compound  case  theory  result
Sr/Ge co-doped zinc-blende GaN (16.7% Sr and 16.7% Ge, as fractions of cation sites)  zero pressure, one Ga32Sr8Ge8N48 SQS  r2SCAN+rVV10  average Bader charge of Ga 1.62 e; average Bader charge of Ge 2.00 e; average Bader charge of Sr 1.44 e; average Bader charge of N -1.65 e
rock salt GaN with As on 2.08% of the anion sites  Ga48N47As supercell, zero stress  r2SCAN+rVV10  average Bader charge of Ga 1.74 e; average Bader charge of N -1.75 e; average Bader charge of As -1.02 e
rocksalt-structured GaN with 4.17% of its cation sites taken by Li and 8.33% by Ti  zero pressure, one Ga42Ti4Li2N48 SQS  r2SCAN+rVV10  average Bader charge of Ga 1.75 e; average Bader charge of Li 0.89 e; average Bader charge of Ti 2.11 e; average Bader charge of N -1.75 e
wurtzite GaN with Ca on 16.7% of the cation sites and Zr on 16.7% of the cation sites  (0001) film at -2% biaxial strain, one quasi-random Ga32Ca8Zr8N48 cell  r2SCAN+rVV10  average Bader charge of Ga 1.63 e; average Bader charge of Ca 1.44 e; average Bader charge of Zr 2.26 e; average Bader charge of N -1.71 e
zinc blende GaN with Be on 25% of the cation sites and Sn on 25% of the cation sites  stress-free, one quasi-random Ga24Be12Sn12N48 cell  r2SCAN+rVV10  average Bader charge of Ga 1.63 e; average Bader charge of Sn 2.00 e; average Bader charge of Be 1.73 e; average Bader charge of N -1.75 e